Calculated properties

r²SCAN run on orthorhombic Cs2H17 (cesium hydride) (space group Pmm2) finished: formation energy from the elements = -0.04 eV per atom
GGA-PBE run on BaMgSi (space group P4/nmm), (001) surface finished: specific surface energy = 0.25 J/m2